Computed values

| Formula | Space group | Method | Theoretical minimum direct band gap [eV] | Theoretical Eg (with SOC) [eV] | Theoretical direct band gap with SOC [eV] |
|---|---|---|---|---|---|
| Ca3SnCl2 | Immm | HSE | 0.37 | 0.22 | 0.36 |